Simulation summary

Calculations on orthorhombic RbCuZrS3 in Cmcm with r²SCAN yield an electron effective mass along [100] of 0.33 mₑ, an electron effective mass along the c axis of 8.3 mₑ and an electron effective mass along [010] of 12 mₑ.
With r2SCAN+rVV10, we obtain for monoclinic K2In2Sb2O in C2/m an electron effective mass along [010] of 0.13 mₑ, an electron effective mass at 22° from the normal to the ab plane of 0.37 mₑ and a me* along [10−1] of 0.91 mₑ.
Calculations on monoclinic Ca3CoO6 in C2 with r2SCAN+U yield an electron effective mass along [010] of 5.2 mₑ, an electron effective mass along a direction 9° from [100] of 21 mₑ and an electron effective mass at 9° from the normal to the ab plane of 38 mₑ.
With r2SCAN+rVV10, we obtain for monoclinic Ba6P2NBr3 in C2/m an effective mass of electrons at an angle of 8° to [101] of 0.54 mₑ, an electron effective mass along [010] of 0.61 mₑ and an effective mass of electrons at an angle of 4° to [10−1] of 0.66 mₑ.
With r²SCAN, we obtain for orthorhombic K2ThTe3O12 in Pnma an electron effective mass along the c axis of 0.53 mₑ, an electron effective mass along [010] of 0.55 mₑ and an electron effective mass along [100] of 0.58 mₑ.
Calculations on orthorhombic SrSc2Te4 in Cmcm with r2SCAN+rVV10 yield an electron effective mass along [100] of 0.29 mₑ, an electron effective mass along [010] of 0.82 mₑ and an electron effective mass along the c axis of 1.1 mₑ.
Calculations on monoclinic C16H14K2N6O5 in C2 with r2SCAN+rVV10 yield an electron effective mass along [100] of 3.2 mₑ and an electron effective mass along [010] of 3.6 mₑ.
Calculations on monoclinic Ga2TiF6 in C2/m with r2SCAN+U+rVV10 yield an effective mass of electrons at an angle of 20° to [10−1] of 10 mₑ, an effective mass of electrons at an angle of 13° to [101] of 20 mₑ and an electron effective mass along [010] of 30 mₑ.
Calculations on monoclinic RbCrPuO6 in P21 with r²SCAN yield an electron effective mass along [010] of 5.2 mₑ, an electron effective mass along a direction 22° from [100] of 19 mₑ and an effective mass of electrons at an angle of 8° to [101] of 30 mₑ.
Calculations on rhombohedral NaCa2GaCl6 in R3 with r2SCAN+rVV10 yield an effective mass of electrons in the (001) plane of 1.2 mₑ and an electron effective mass along the c axis of 0.94 mₑ.
Calculations on monoclinic (N2H6)(HPO3F)2 in C2/c with r2SCAN+rVV10 yield an electron effective mass along a direction 2° from [001] of 0.58 mₑ, an electron effective mass along [010] of 0.59 mₑ and an electron effective mass at 2° from the normal to the bc plane of 1.2 mₑ.
With r2SCAN+rVV10, we obtain for orthorhombic BaCeAgTe2Se in Cmcm an electron effective mass along [100] of 0.63 mₑ, an electron effective mass along [010] of 0.76 mₑ and an electron effective mass along the c axis of 1.3 mₑ.
Calculations on monoclinic LiPO3 in P21/c with r²SCAN yield an electron effective mass along [010] of 0.57 mₑ, an electron effective mass along a direction 4° from [001] of 0.58 mₑ and an electron effective mass at 4° from the normal to the bc plane of 0.65 mₑ.
Calculations on α-GeTe in R3m with r2SCAN+rVV10 yield an effective mass of electrons in the (001) plane of 0.32 mₑ and an electron effective mass along the c axis of 0.089 mₑ.
With r²SCAN, we obtain for monoclinic PbTi2O6 in C2/m an electron effective mass along a direction 22° from [001] of 0.42 mₑ, an electron effective mass along [010] of 0.95 mₑ and an electron effective mass at 22° from the normal to the bc plane of 1.3 mₑ.
Calculations on Li3LaBi2 in P-3m1 with r²SCAN yield an effective mass of electrons in the (001) plane of 0.32 mₑ and an electron effective mass along the c axis of 0.45 mₑ.
Calculations on orthorhombic LiSb2F7 in Pnma with r2SCAN+rVV10 yield an electron effective mass along [010] of 0.47 mₑ, an electron effective mass along [100] of 0.97 mₑ and an electron effective mass along the c axis of 1.0 mₑ.
Calculations on orthorhombic Ba11P10 in Immm with r2SCAN+rVV10 yield an electron effective mass along [010] of 0.55 mₑ and an electron effective mass along [100] of 1.2 mₑ.
Calculations on triclinic FeMo6Se8 in P1 with r²SCAN yield an electron effective mass at 21° from the normal to the bc plane of 1.3 mₑ, an electron effective mass along a direction 20° from [001] of 6.5 mₑ and an effective electron mass at 4° to the b* axis of 17 mₑ.
Calculations on tetragonal Cs2AgNbO4 in I-4 with r²SCAN yield an effective mass of electrons in the (001) plane of 0.65 mₑ and an electron effective mass along the c axis of 0.67 mₑ.
With r2SCAN+rVV10, we obtain for C13H11N3O2S in P-1 an effective mass of electrons at an angle of 8° to [10−1] of 3.2 mₑ and an effective mass of electrons at an angle of 8° to the crystallographic b axis of 8.7 mₑ.
Calculations on Ca2CrNb2O8 in P-1 with r2SCAN+U yield an electron effective mass along a direction 5° from [100] of 3.2 mₑ, an effective mass of electrons at an angle of 16° to [01−1] of 13 mₑ and an effective mass of electrons at an angle of 9° to [011] of 26 mₑ.
Calculations on C16H10S2 in P-1 with r2SCAN+rVV10 yield an effective mass of electrons at an angle of 27° to [111] of 1.1 mₑ, an effective mass of electrons at an angle of 23° to [1−1−1] of 3.0 mₑ and an effective mass of electrons at an angle of 26° to [11−1] of 17 mₑ.
Calculations on monoclinic BaV2O6 in C2/m with r²SCAN yield an electron effective mass along [010] of 6.4 mₑ and an electron effective mass at 28° from the normal to the ab plane of 26 mₑ.
With r²SCAN, we obtain for YAgGe2S6 in C2/c an electron effective mass at 17° from the normal to the bc plane of 0.63 mₑ, an electron effective mass along [010] of 1.4 mₑ and an electron effective mass along a direction 17° from [001] of 2.8 mₑ.
Calculations on orthorhombic La2NCl3 in Ibam with r²SCAN yield an electron effective mass along [100] of 0.89 mₑ, an electron effective mass along the c axis of 2.6 mₑ and an electron effective mass along [010] of 3.8 mₑ.
With r²SCAN, we obtain for monoclinic BiRhO3 in C2/m an electron effective mass along [010] of 0.24 mₑ, an electron effective mass at 6° from the normal to the bc plane of 1.3 mₑ and an electron effective mass along a direction 6° from [001] of 4.7 mₑ.
With r2SCAN+U, we obtain for Rb2KNiF6 in I4/mmm an effective mass of electrons in the (001) plane of 7.8 mₑ and an electron effective mass along the c axis of 2.3 mₑ.
Calculations on orthorhombic BaGe2 with r²SCAN yield an electron effective mass along [010] of 0.44 mₑ, an electron effective mass along the c axis of 0.44 mₑ and an electron effective mass along [100] of 0.86 mₑ.
With r2SCAN+rVV10, we obtain for AgSCl5 in Imma an electron effective mass along [010] of 0.18 mₑ, an electron effective mass along [100] of 2.6 mₑ and an electron effective mass along the c axis of 49 mₑ.
Calculations on monoclinic C16H17NSi in P21/m with r2SCAN+rVV10 yield an electron effective mass at 12° from the normal to the ab plane of 1.2 mₑ, an electron effective mass along a direction 12° from [100] of 2.1 mₑ and an electron effective mass along [010] of 2.7 mₑ.
With r2SCAN+rVV10, we obtain for tetragonal SrV2F12 in P-4m2 an effective mass of electrons in the (001) plane of 4.6 mₑ.